Computed values

K2NiF4-type potassium tetrafluorocobaltate(II) (I4/mmm), (001) facet, 19.6 Å thin film; PBEsol+DMFT; calculated band gap 5.44 eV